Calculated properties

Q: What does r²SCAN + harmonic transition-state theory give for V_N near the interfaces of Si3N4 on polar-terminated GaN (3.4 Å into the amorphous Si3N4 from interface 1, the Ga face, (0001), of GaN against Si3N4, total charge +2, reaction: H in the N vacancy → the vacancy + H on a nearby anion) (remark: one path at one site in one model; only H's modes are counted; no tunnelling; not checked against measurements)?
A: The KIE (kH/kD) of the reverse reaction at 125 °C is 5.3 and the KIE (kH/kD) of the reverse reaction at 400 °C is 2.7.

Task: estimate the r²SCAN + harmonic transition-state theory result for a Ga dangling bond (backed by two As and one O) near the interface of Al2O3 on Ga-terminated GaAs(001) (0.8 Å into the GaAs from interface 1, the upper cation-terminated (001) face of GaAs against Al2O3, total charge +1, reaction: Ga-H + H in a bond of the channel → bare Ga + H2) (remark: one path at one site in one model; the bonds that change differ from those named; only H's modes are counted; no tunnelling; not checked against measurements).
Answer: KIE (kH/kD) of the reverse reaction at 125 °C 4.3 and KIE (kH/kD) of the reverse reaction at 400 °C 2.7